* orthorhombic PdPt5Ge2Si in Amm2, at p = 6 GPa: DFT (r2SCAN) lattice parameter a 3.567 Å, b lattice parameter 11.35 Å, c lattice constant 6.526 Å, crystallographic density Dx 15.78 g/cc, average nearest-neighbor distance ⟨dNN⟩ 2.476 Å, shortest bond length from Si to its first coordination sphere 2.470 Å
* monoclinic Zn2CdMgO4 in Pm: DFT-LDA atomic volume 12 Å^3/atom